compound & space group & case & theory & calculated band-gap energy [eV] & measured \\
\hline
HfZr5Au2Ag & Fmm2 & (100) surface, 9.2 Å film & DFT (LDA) & 0.00 & - \\
ε-tantalum(III) nitride & P-62m & - & RPBE & 0.00 & band gap 0 eV (ε, hexagonal, a metal, no gap) \\
HfTiTa2Si8 & Cm & - & LAK & 0.00 & - \\
orthorhombic ordered In0.5Ga0.5Se & Pmn21 & - & PBE+D3(BJ) & 0.47 & - \\